hexagonal intermetallic PuAgSn in P63/mmc | DFT (r2SCAN) | electric field gradient V_zz at Ag 3.64 ×10²¹ V/m² | EFG asymmetry parameter η at the Ag site 0.00 | electric field gradient V_zz at Sn 11.3 ×10²¹ V/m² | EFG asymmetry parameter η at the Sn site 0.00
orthorhombic intermetallic Ru5ZnAl6 in Immm | DFT (r2SCAN) | electric field gradient V_zz at Zn 3.65 ×10²¹ V/m² | EFG asymmetry parameter η at the Zn site 0.84 | magnitude of C_Q(Zn) 10.8 MHz | highest Zn NQR frequency 2.92 MHz
monoclinic Ba2SnAsP in P21/m | r2SCAN+rVV10 | electric field gradient V_zz at P -7.40 ×10²¹ V/m² | EFG asymmetry parameter η at the P site 0.84
monoclinic potassium actinium scandium telluride K3AcSc2Te6 in C2/m | r2SCAN+rVV10 | electric field gradient V_zz at Sc -0.091 ×10²¹ V/m² | EFG asymmetry parameter η at the Sc site 0.99 | magnitude of C_Q(Sc) 0.484 MHz | highest Sc NQR frequency 0.093 MHz | electric field gradient V_zz at Ac 7.70 ×10²¹ V/m² | EFG asymmetry parameter η at the Ac site 0.08
orthorhombic intermetallic SrAg2ZnGa in Imm2 | DFT (r2SCAN) | electric field gradient V_zz at Sr -1.17 ×10²¹ V/m² | EFG asymmetry parameter η at the Sr site 0.70 | magnitude of C_Q(Sr) 8.62 MHz | highest Sr NQR frequency 1.38 MHz | electric field gradient V_zz at Zn 1.88 ×10²¹ V/m² | EFG asymmetry parameter η at the Zn site 0.24
tetragonal intermetallic MgZrIrPt in I-4m2 | DFT (r2SCAN) | electric field gradient V_zz at Mg -0.14 ×10²¹ V/m² | EFG asymmetry parameter η at the Mg site 0.00 | magnitude of C_Q(Mg) 0.664 MHz | highest Mg NQR frequency 0.199 MHz | electric field gradient V_zz at Zr -2.00 ×10²¹ V/m² | EFG asymmetry parameter η at the Zr site 0.00
monoclinic hafnium cobalt phosphide Hf2CoP in P21/m | DFT (r2SCAN) | electric field gradient V_zz at Co -2.36 ×10²¹ V/m² | EFG asymmetry parameter η at the Co site 0.66 | magnitude of C_Q(Co) 24.0 MHz | highest Co NQR frequency 4.91 MHz | electric field gradient V_zz at P 0.54 ×10²¹ V/m² | EFG asymmetry parameter η at the P site 0.08
cubic intermetallic IrBi3 in Im-3 | r2SCAN+rVV10 | electric field gradient V_zz at Bi -35.7 ×10²¹ V/m² | EFG asymmetry parameter η at the Bi site 0.75 | magnitude of C_Q(Bi) 364 MHz | highest Bi NQR frequency 57.8 MHz
monoclinic barium gallium nitride Ba8GaN2 in C2/m | r2SCAN+rVV10 | electric field gradient V_zz at Ga 2.35 ×10²¹ V/m² | EFG asymmetry parameter η at the Ga site 0.21 | magnitude of C_Q(Ga) 9.70 MHz | highest Ga NQR frequency 4.89 MHz | electric field gradient V_zz at N -0.42 ×10²¹ V/m² | EFG asymmetry parameter η at the N site 0.72
hexagonal zinc indium sulfide ZnIn2S4 in P63mc | r2SCAN+rVV10 | electric field gradient V_zz at Zn 8.50 ×10²¹ V/m² | EFG asymmetry parameter η at the Zn site 0.00 | magnitude of C_Q(Zn) 25.1 MHz | highest Zn NQR frequency 7.53 MHz
BaCu2(AsO4)2 in P21/c | DFT (r2SCAN) | electric field gradient V_zz at Ba 12.2 ×10²¹ V/m² | EFG asymmetry parameter η at the Ba site 0.44 | magnitude of C_Q(Ba) 69.5 MHz | highest Ba NQR frequency 35.8 MHz | electric field gradient V_zz at Cu -14.4 ×10²¹ V/m² | EFG asymmetry parameter η at the Cu site 0.92
orthorhombic thallium manganese zirconium fluoride TlMnZrF7 in Cmcm | r2SCAN+U | electric field gradient V_zz at Tl -6.79 ×10²¹ V/m² | EFG asymmetry parameter η at the Tl site 0.69 | electric field gradient V_zz at Mn -1.47 ×10²¹ V/m² | EFG asymmetry parameter η at the Mn site 0.05 | magnitude of C_Q(Mn) 11.7 MHz | highest Mn NQR frequency 3.52 MHz
orthorhombic yttrium iridium copper silicide Y3Ir2Cu2Si4 in Immm | DFT (r2SCAN) | electric field gradient V_zz at Cu 3.76 ×10²¹ V/m² | EFG asymmetry parameter η at the Cu site 0.36 | magnitude of C_Q(Cu) 20.0 MHz | highest Cu NQR frequency 10.2 MHz
cubic intermetallic Sc4Bi3 in I-43d | r2SCAN+rVV10 | electric field gradient V_zz at Sc 0.80 ×10²¹ V/m² | EFG asymmetry parameter η at the Sc site 0.00 | magnitude of C_Q(Sc) 4.24 MHz | highest Sc NQR frequency 0.909 MHz | electric field gradient V_zz at Bi 7.14 ×10²¹ V/m² | EFG asymmetry parameter η at the Bi site 0.00
YSe3 in Cmcm | r2SCAN+rVV10 | electric field gradient V_zz at Y 2.57 ×10²¹ V/m² | EFG asymmetry parameter η at the Y site 0.01
C15H12N4OS in P-1 | r2SCAN+rVV10 | electric field gradient V_zz at O 17.4 ×10²¹ V/m² | EFG asymmetry parameter η at the O site 0.78 | magnitude of C_Q(O) 10.8 MHz | highest O NQR frequency 2.95 MHz | electric field gradient V_zz at S -19.7 ×10²¹ V/m² | EFG asymmetry parameter η at the S site 0.91